{"compound": "Hg2 Te3 Zn1", "space_group": "Cc, no. 9", "system": "(010) facet", "method": "DFT-r2SCAN", "specific surface energy [J/m²]": 0.2}
{"compound": "Al3 Ga3 Nb2", "space_group": "P4̄m2, no. 115", "system": "(001) facet", "method": "DFT-r2SCAN", "specific surface energy [J/m²]": 1.9}